formula; system; theory; remark; molecular adsorption energy (negative if bound) [eV]
amorphous HfO2 with 6.7×10¹⁴ OH/cm²; "(cyclopentadienyl)tris(dimethylamido)hafnium adsorbed on a full inhibitor layer of 1-hexyne (bound by BuCCH + OH* → C6H9* + H2O; 5.0 per nm²), 1.19 nm² supercell"; HSE06-D3(BJ)//r²SCAN+rVV10; "not checked against measurements; one patch of a glass that a learned potential made"; -0.82